1. magnesia (MgO), Gd-on-Mg substitution, charge state +1: PBEsol (partly with r2SCAN force constants) + T-matrix (remark: not checked against measurements; the defect's scattering is probably a little low; a charged defect's resonance can depend on the cell's size) lowest resonant phonon-scattering frequency, sharp or broad, from the scattering phase shifts 3.9 THz
2. acidic Si-O hydrolysis of SiF₃-OTi(OH)₃ (Ti silicate cluster) with H₃O⁺(aq), with 3 extra explicit water molecules and 1 M etchant, via an associative route: ωB97M-V/SMD//B3LYP-D4 (remark: this method missed its lab check; includes the metal's uptake of water; the metal may hold too few waters; forms with a further bridge, which can be much lower, were left out) ΔE_elec of the reactant complex vs. separated reactants -92.3 kJ/mol, electronic energy ΔE of the first TS (formation of the silicon-oxygen bond) with the isolated reactants as zero -74.7 kJ/mol, electronic energy of formation of the first intermediate (adduct) from the isolated reactants -80.1 kJ/mol, electronic energy of the second transition state (hydrogen transfer) with respect to the isolated reactants -67.0 kJ/mol, E_elec rel. to isolated reactants (2nd intermediate, adduct) -90.4 kJ/mol, electronic energy of TS3 (Si-O bond cleavage) relative to the separated reactants -48.1 kJ/mol